Computed values

With DFT-PBEsol, we obtain for PtU in Cmcm (remark: doubtful: a label or description may not fit the structure that was computed) a longest distance from U to its first shell of neighbours of 2.976 Å.